First-principles data

PBEsol on HSE06 geometries run on monoclinic HfO2 (space group P2_1/c, No. 14), Ta_{Hf}-N_{i}, charge -3, spin 1/2, about C1 symmetry, nucleus: Hf with 7 O at 2.04 to 2.24 Å, 3.48 Å from the atom with the most spin finished: atomic spin population (Voronoi partitioning) = 0.013 electrons